[r²SCAN+rVV10] hydrogenated amorphous silicon carbonitride (SiCN:H) with 21% H (modelled as Si46N32C26H28), reaction Si-C + NH3 → Si-NH2 + H-C of one molecule with one Si-C bond, at one 1.92 Å bond picked for a low transition state, with the attacked Si bonded to 1 H, 1 N and 2 C, and the leaving C to 1 H and 3 Si at angles of 97°, 112° and 133° to the bond, before the molecule comes (remark: the glass is a bond-switching model): attacked-Si Bader charge = 2.80 e, Bader effective charge of the departing C atom = -2.11 e
[r²SCAN+rVV10] a-SiO2 (1 OH per 6 Si, Si36O75H6 supercell), reaction Si-OH + HF → Si-F + H2O of one molecule with one Si-OH bond, at one 1.61 Å bond picked as typical, with the attacked Si bonded to 4 O, and the leaving O to 1 H and 1 Si at an angle of 119° to the bond, before the molecule comes (remark: the glass is a bond-switching model): attacked-Si Bader charge = 3.26 e, Bader effective charge of the departing O atom = -1.46 e
[r²SCAN+rVV10] organosilicate glass (SiCOH) with 25% of its bridges as Si-CH2-Si (Si32C16O48H32 model), reaction Si-C + H2O → Si-OH + H-C of one molecule with one Si-C bond, transition-state geometry for breaking one typical 1.86 Å bond joining the target Si (neighbors: 2 O, 2 C) to the leaving C (neighbors: 2 H, 2 Si, angles to this bond 108°, 110° and 118°) (remark: the glass is a bond-switching model): attacked-Si Bader charge = 3.05 e, Bader effective charge of the departing C atom = -1.27 e, Bader charge on the O atom of the molecule = -1.33 e, net atomic charge of the transferred H from Bader analysis = 0.40 e
[r²SCAN+rVV10] amorphous MgSiO3, reaction Si-O + NH3 → Si-NH2 + H-O of one molecule with one Si-O bond, at one 1.65 Å bond picked for a low transition state, with the attacked Si bonded to 4 O, and the leaving O to 1 Si and 2 Mg at angles of 93° and 113° to the bond, with the molecule beside it, before it reacts (remark: a learned potential made the glass; other bonds change too): attacked-Si Bader charge = 3.21 e, Bader effective charge of the departing O atom = -1.64 e, Bader charge on the N atom of the molecule = -1.41 e, net atomic charge of the transferred H from Bader analysis = 0.43 e
[r²SCAN+rVV10] organosilicate glass (SiCOH) with two methyl groups to three Si (modelled as Si27C18O45H54), reaction Si-O + NH3 → Si-NH2 + H-O of one molecule with one Si-O bond, at one 1.63 Å bond picked as typical, with the attacked Si bonded to 3 O and 1 C, and the leaving O to 2 Si at an angle of 148° to the bond, before the molecule comes (remark: the glass is a bond-switching model): attacked-Si Bader charge = 3.17 e, Bader effective charge of the departing O atom = -1.64 e
[r²SCAN+rVV10] densified form of amorphous SiO2, reaction Si-O + HF → Si-F + H-O of one molecule with one Si-O bond, pre-reaction complex at a representative 1.62 Å Si–O bond, attacked Si coordinated by 4 O, leaving O by 2 Si at 139° to that bond (remark: the glass is a bond-switching model): attacked-Si Bader charge = 3.27 e, Bader effective charge of the departing O atom = -1.64 e, Bader charge on the F atom of the molecule = -0.79 e, net atomic charge of the transferred H from Bader analysis = 0.77 e
[r²SCAN+rVV10] Si28B24N54C8H10 model of amorphous SiBCN with 8 at.% hydrogen, reaction Si-N + HF → Si-F + H-N of one molecule with one Si-N bond, at one 1.8 Å bond picked for a low transition state, with the attacked Si bonded to 3 N and 1 C, and the leaving N to 3 Si at angles of 100° and 107° to the bond, with the molecule beside it, before it reacts (remark: the glass is a bond-switching model): attacked-Si Bader charge = 2.99 e, Bader effective charge of the departing N atom = -2.20 e, Bader charge on the F atom of the molecule = -0.82 e, net atomic charge of the transferred H from Bader analysis = 0.70 e
[r²SCAN+rVV10] 7 at.% F-doped silica glass (SiOF) modeled as Si36F8O68, reaction Si-F + HF → Si-F + HF of one molecule with one Si-F bond, at one 1.58 Å bond picked as typical, with the attacked Si bonded to F at 1.58, O at 1.60, O at 1.60 and O at 1.61 Å, and the leaving F to 1 Si, at the transition state (remark: the glass is a bond-switching model): attacked-Si Bader charge = 3.27 e, Bader effective charge of the departing F atom = -0.80 e, Bader charge on the F atom of the molecule = -0.81 e, net atomic charge of the transferred H from Bader analysis = 0.74 e
[r²SCAN+rVV10] BPSG (Si28B6P4O75 model, Si:B:P = 14:3:2), reaction Si-O + NH3 → Si-NH2 + H-O of one molecule with one Si-O bond, saddle-point geometry for one typical bond, originally r(Si–O) = 1.64 Å, θ(Si–O–Si) = 128°, CN(attacked Si) = 4 O, CN(leaving O) = 2 Si (remark: the glass is a bond-switching model): attacked-Si Bader charge = 3.22 e, Bader effective charge of the departing O atom = -1.51 e, Bader charge on the N atom of the molecule = -1.58 e, net atomic charge of the transferred H from Bader analysis = 0.63 e
[r²SCAN+rVV10] amorphous silicon oxycarbide with 9% C and no H (modelled as Si42C10O64), reaction Si-O + H2O → Si-OH + H-O of one molecule with one Si-O bond, at one 1.63 Å bond picked as typical, with the attacked Si bonded to 4 O, and the leaving O to 2 Si at an angle of 134° to the bond, before the molecule comes (remark: the glass is a bond-switching model): attacked-Si Bader charge = 3.26 e, Bader effective charge of the departing O atom = -1.63 e
[r²SCAN+rVV10] non-crystalline Si4O5N2, reaction Si-O + HF → Si-F + H-O of one molecule with one Si-O bond, at one 1.64 Å bond picked for a low transition state, with the attacked Si bonded to 3 O and 1 N, and the leaving O to 2 Si at an angle of 94° to the bond, before the molecule comes (remark: a learned potential made the glass): attacked-Si Bader charge = 3.21 e, Bader effective charge of the departing O atom = -1.61 e
[r²SCAN+rVV10] Si40C44H60 model of a-SiC:H at 42 at% H, reaction Si-CH3 + H2O → Si-OH + CH4 of one molecule with one Si-CH3 bond, at one 1.88 Å bond picked for a low transition state, with the attacked Si bonded to 2 C and 2 Si, and the leaving C to 3 H and 1 Si at angles of 108°, 109° and 114° to the bond, at the transition state (remark: the glass is a bond-switching model): attacked-Si Bader charge = 1.56 e, Bader effective charge of the departing C atom = -0.56 e, Bader charge on the O atom of the molecule = -1.36 e, net atomic charge of the transferred H from Bader analysis = 0.50 e
[r²SCAN+rVV10] a-SiCN:H (39 at.% H, Si36N22C28H54), reaction Si-C + H2 → Si-H + H-C of one molecule with one Si-C bond, at one 1.89 Å bond picked for a low product, with the attacked Si bonded to 1 H, 1 N and 2 C, and the leaving C to 1 H and 3 Si at angles of 90°, 110° and 146° to the bond, before the molecule comes (remark: the glass is a bond-switching model): attacked-Si Bader charge = 2.83 e, Bader effective charge of the departing C atom = -2.11 e
[r²SCAN+rVV10] a-SiO_x with x = 1.5 (simulation cell: Si44O66), reaction Si-O + HF → Si-F + H-O of one molecule with one Si-O bond, at one 1.63 Å bond picked as typical, with the attacked Si bonded to 3 O and 1 Si, and the leaving O to 2 Si at an angle of 137° to the bond, at the transition state (remark: the glass is a bond-switching model): attacked-Si Bader charge = 2.29 e, Bader effective charge of the departing O atom = -1.55 e, Bader charge on the F atom of the molecule = -0.83 e, net atomic charge of the transferred H from Bader analysis = 0.69 e
[r²SCAN+rVV10] hydrogenated amorphous silicon nitride (SiN:H) with 20% H (modelled as Si44N62H26), reaction Si-N + H2S → Si-SH + H-N of one molecule with one Si-N bond, at one 1.79 Å bond picked for a low transition state, with the attacked Si bonded to 1 H and 3 N, and the leaving N to 1 H and 2 Si at angles of 119° and 126° to the bond, with the molecule beside it, before it reacts (remark: the glass is a bond-switching model): attacked-Si Bader charge = 2.99 e, Bader effective charge of the departing N atom = -1.94 e, Bader charge on the S atom of the molecule = -0.10 e, net atomic charge of the transferred H from Bader analysis = 0.02 e
[r²SCAN+rVV10] amorphous H12Si108 (a-Si:H, 10 at.% H), reaction Si-H + HF → Si-F + H2 of one molecule with one Si-H bond, at one 1.5 Å bond picked as typical, with the attacked Si bonded to H at 1.50, Si at 2.30, Si at 2.30 and Si at 2.36 Å, and the leaving H to 1 Si, with the molecule beside it, before it reacts (remark: a learned potential made the glass): attacked-Si Bader charge = 0.43 e, Bader effective charge of the departing H atom = -0.65 e, Bader charge on the F atom of the molecule = -0.78 e, net atomic charge of the transferred H from Bader analysis = 0.73 e